Computed values

Within DFT (r2SCAN), the (100) surface of CoPt2Cu4 (space group Immm) (5.3 Å film) is found to have a net spin moment of 0.34 μB/atom. A rubidium dopant on a cesium site in Cs2SbOF5 (space group I4mm) (1 of 8 replaced) was studied in hybrid DFT (HSE06), where its ΔE_sub equals 0.13 eV. the intermetallic Ta3Au (110) surface (space group P4/mmm) (film thickness 4.8 Å) was studied in DFT (PBEsol), where its surface formation energy equals 2.27 J m⁻². A neutral tungsten-site vacancy (site 2 of 2) in copper indium tungsten oxide CuInW2O8 (space group P2) (simulation box of 24 atoms) was studied in r2SCAN+rVV10, where its total magnetic moment per cell equals 4 Bohr magnetons and its maximum site-projected spin moment equals 0.968 Bohr magnetons. intermetallic YRhZn4 (space group F-43m) was studied in DFT (r2SCAN), where its polycrystalline P-wave velocity equals 4.993 km s⁻¹, its isotropic aggregate VS equals 2.804 km s⁻¹ and its Debye characteristic temperature from elastic data equals 372.7 K. FrHPo (space group Amm2) was studied in DFT (PBEsol), where its bulk modulus K equals 15 GPa. Within HISS, intermetallic La7NdRh2Ag6 (space group Fmm2) is found to have a calculated energy band gap of 0.00 eV. Within HISS, the (11-20) surface of potassium thallium oxide KTlO2 (space group R-3m) (film thickness 3.4 Å) is found to have a conduction band minimum below the vacuum level of 2.21 eV. Within r2SCAN+rVV10, a manganese dopant on a copper site (site 1 of 2) in Cu2InAlS3Se (space group P1) (1 of 8 replaced) is found to have a ΔE_sub of 0.28 eV. The (11-20) surface of MnHgTe2 (space group R-3m) (5.7 Å film) was studied in PBEsol+DMFT, where its long-time d-shell moment in the paramagnet (maximum over sites) equals 3.652 Bohr magnetons and its max. d-shell μ_inst equals 3.789 Bohr magnetons. Within r2SCAN+rVV10, a copper dopant on a nickel site (next to 5 Co, 4 Ni and 3 Pd) in intermetallic Co4Pd3Ni3 (space group Cm) (1 of 9 replaced) is found to have a density of states within about 0.4 eV of the Fermi energy of 0.943 states/eV per atom, a spin polarization near the Fermi level of -71.44 %, a total magnetic moment per cell of 32.29 Bohr magnetons and a maximum site-projected spin moment of 2.114 Bohr magnetons. Within DFT (PBEsol), intermetallic MgMnAu2 (space group Fm-3m) is found to have a density of states within about 0.2 eV of the Fermi energy of 0.440 states/eV per atom, an average Fermi velocity of 8.113 10⁵ m/s, a spin polarization near the Fermi level of -32.18 %, a modulus of rigidity (Hill average) of 34.03 GPa, an E_VRH of 92.91 GPa and a c11 of 128.2 GPa.